DFT results

r2SCAN+rVV10 run on BaLa4S5 (C2/m) finished: ħω_p = 4.17 eV, √⟨v_F²⟩ = 6.09 ×10⁵ m/s, ρλ = 17.7 ×10⁻¹⁶ Ω m², minimum plasma frequency = 3.63 eV, highest plasma frequency ω_p in any direction = 4.56 eV, resistivity–mean free path product along the best axis = 15.5 ×10⁻¹⁶ Ω m²
r2SCAN+rVV10 run on BaSc2Bi2O (P4/mmm) finished: ħω_p = 1.80 eV, √⟨v_F²⟩ = 4.66 ×10⁵ m/s, ρλ = 74.7 ×10⁻¹⁶ Ω m², minimum plasma frequency = 1.41 eV, highest plasma frequency ω_p in any direction = 2.39 eV, resistivity–mean free path product along the best axis = 52.6 ×10⁻¹⁶ Ω m²
r²SCAN run on Sc3Rh4Bi (R-3m) finished: ħω_p = 2.83 eV, √⟨v_F²⟩ = 3.44 ×10⁵ m/s, ρλ = 23.8 ×10⁻¹⁶ Ω m², minimum plasma frequency = 2.76 eV, highest plasma frequency ω_p in any direction = 2.95 eV, resistivity–mean free path product along the best axis = 20.5 ×10⁻¹⁶ Ω m²
r2SCAN+rVV10 run on GeSe (R-3m) finished: ħω_p = 0.31 eV, √⟨v_F²⟩ = 2.10 ×10⁵ m/s, minimum plasma frequency = 0.30 eV, highest plasma frequency ω_p in any direction = 0.32 eV
r²SCAN run on YNi2 (P6/mmm) finished: ħω_p = 3.40 eV, √⟨v_F²⟩ = 4.83 ×10⁵ m/s, ρλ = 22.8 ×10⁻¹⁶ Ω m², minimum plasma frequency = 3.33 eV, highest plasma frequency ω_p in any direction = 3.43 eV, resistivity–mean free path product along the best axis = 21.0 ×10⁻¹⁶ Ω m²
r²SCAN run on Rh4SiSb3 (Pm) finished: ħω_p = 3.18 eV, √⟨v_F²⟩ = 4.46 ×10⁵ m/s, ρλ = 24.5 ×10⁻¹⁶ Ω m², minimum plasma frequency = 2.71 eV, highest plasma frequency ω_p in any direction = 3.80 eV, resistivity–mean free path product along the best axis = 18.8 ×10⁻¹⁶ Ω m²
r²SCAN run on Sr4Ag2Au5 (P2/m) finished: ħω_p = 3.90 eV, √⟨v_F²⟩ = 6.96 ×10⁵ m/s, ρλ = 24.3 ×10⁻¹⁶ Ω m², minimum plasma frequency = 3.57 eV, highest plasma frequency ω_p in any direction = 4.37 eV, resistivity–mean free path product along the best axis = 20.0 ×10⁻¹⁶ Ω m²
r²SCAN run on VRuIr6 (P4/mmm) finished: ħω_p = 6.27 eV, √⟨v_F²⟩ = 5.15 ×10⁵ m/s, ρλ = 6.95 ×10⁻¹⁶ Ω m², minimum plasma frequency = 6.12 eV, highest plasma frequency ω_p in any direction = 6.35 eV, resistivity–mean free path product along the best axis = 6.85 ×10⁻¹⁶ Ω m²
r²SCAN run on Ca8Mg2Pt (C2/m) finished: ħω_p = 2.95 eV, √⟨v_F²⟩ = 3.33 ×10⁵ m/s, ρλ = 20.9 ×10⁻¹⁶ Ω m², minimum plasma frequency = 2.87 eV, highest plasma frequency ω_p in any direction = 2.99 eV, resistivity–mean free path product along the best axis = 19.5 ×10⁻¹⁶ Ω m²
r²SCAN run on MgHf3Zr2N6 (C2/m) finished: ħω_p = 4.23 eV, √⟨v_F²⟩ = 6.59 ×10⁵ m/s, ρλ = 19.3 ×10⁻¹⁶ Ω m², minimum plasma frequency = 3.33 eV, highest plasma frequency ω_p in any direction = 5.09 eV, resistivity–mean free path product along the best axis = 14.1 ×10⁻¹⁶ Ω m²
r²SCAN run on V2Co9Zn (P4/mmm) finished: ħω_p = 3.71 eV, √⟨v_F²⟩ = 2.73 ×10⁵ m/s, ρλ = 10.9 ×10⁻¹⁶ Ω m², minimum plasma frequency = 2.77 eV, highest plasma frequency ω_p in any direction = 4.10 eV, resistivity–mean free path product along the best axis = 8.68 ×10⁻¹⁶ Ω m²
r²SCAN run on Ca2RuAl3 (P63/mmc) finished: ħω_p = 3.03 eV, √⟨v_F²⟩ = 3.34 ×10⁵ m/s, ρλ = 19.4 ×10⁻¹⁶ Ω m², minimum plasma frequency = 2.76 eV, highest plasma frequency ω_p in any direction = 3.51 eV, resistivity–mean free path product along the best axis = 13.9 ×10⁻¹⁶ Ω m²
r²SCAN run on Pt6GaSn (P4/mmm) finished: ħω_p = 2.71 eV, √⟨v_F²⟩ = 3.01 ×10⁵ m/s, ρλ = 21.8 ×10⁻¹⁶ Ω m², minimum plasma frequency = 2.63 eV, highest plasma frequency ω_p in any direction = 2.74 eV, resistivity–mean free path product along the best axis = 21.2 ×10⁻¹⁶ Ω m²
r²SCAN run on Zr3Si (I4/mmm) finished: ħω_p = 4.16 eV, √⟨v_F²⟩ = 4.09 ×10⁵ m/s, ρλ = 12.9 ×10⁻¹⁶ Ω m², minimum plasma frequency = 3.51 eV, highest plasma frequency ω_p in any direction = 4.45 eV, resistivity–mean free path product along the best axis = 11.6 ×10⁻¹⁶ Ω m²
r²SCAN run on YFe5Ga7 (Imm2) finished: ħω_p = 3.37 eV, √⟨v_F²⟩ = 3.86 ×10⁵ m/s, ρλ = 20.2 ×10⁻¹⁶ Ω m², minimum plasma frequency = 3.12 eV, highest plasma frequency ω_p in any direction = 3.81 eV, resistivity–mean free path product along the best axis = 16.4 ×10⁻¹⁶ Ω m²
r²SCAN run on La2RuIr3Sb4 (P-4m2) finished: ħω_p = 3.21 eV, √⟨v_F²⟩ = 3.86 ×10⁵ m/s, ρλ = 20.0 ×10⁻¹⁶ Ω m², minimum plasma frequency = 2.09 eV, highest plasma frequency ω_p in any direction = 3.65 eV, resistivity–mean free path product along the best axis = 16.1 ×10⁻¹⁶ Ω m²